DFT results

| crystal | system | functional | result |
|---|---|---|---|
| Co$_{3}$Pd$_{2}$ | (001)-oriented film, ~8 Å slab cut parallel to {210} of the cubic parent structure, with Ni occupying the outermost Pd sites | WC | net magnetization 1.30 Bohr magnetons per atom |
| L12 ZrIr$_{3}$ | (111) facet, slab thickness = 6.9 Å | r²SCAN | DOS within ~0.2 eV of E$_{F}$ 1.075 states/eV per atom |